Computed values

* coherently strained Al0.25Ga0.75N on GaN(0001), Ga atom (bonded to 1 H at 1.83 Å and 4 N at 1.97 to 2.02 Å; bonded to the added H; 3.5 Å into the GaN from the interface at the Ga face (0001) of GaN) at interstitial H (charge -1; 2.9 Å into the GaN from the interface at the Ga face (0001) of GaN) in a stack: HSE06 (remark: one small model of the interface; the alloy is an ordered stand-in) q_Ga (IAO, ground state) 0.83 e